orthorhombic PbSn₂Te₃ (lead tin telluride) (space group Immm), (010) surface plane, 6.3 Å film; SCAN; ionisation energy 4.2 eV
Mg2Pd4Sn3, (001) film, about 9 Å thick ({0001} on the underlying hexagonal axes), with Ga for the outermost Sn; HSE12s; density of states N(E) averaged over approximately EF ± 0.2 eV 0.381 states/eV per atom
monoclinic ordered BiSbS₁.₅Te₁.₅ (space group P2/m), isolated sheet, 1 layer; rVV10; enthalpy of formation -0.2 eV/atom
monoclinic La-Pt-Ga compound La₂PtGa (space group P2₁/m), (100) surface plane, 11.4 Å film; MACE-MPA-0 (machine-learned potential); surface energy γ 0.7 J m-2
orthorhombic ordered W₀.₂₅Mo₀.₇₅Se₂ (space group Imm2), V_Se× defect (site 3 of 4), 24-atom cell, from the pure elements; rVV10; E_form 2.8 eV
hexagonal SrRhAs (strontium rhodium arsenide) (space group P6₃/mmc), (112̄0) surface plane, 4.2 Å film; LDA; computed Eg 0.0 eV
W2B (space group I4/mcm), Re substituting for W, 1 in 16; HSE06; density of states N(E) averaged over approximately EF ± 0.4 eV 0.413 states/eV per atom
FrSnBr3 (space group Pm-3m); TASK; computed largest Eg near the Fermi energy 1.373 eV; computed occupied-unoccupied gap 1.373 eV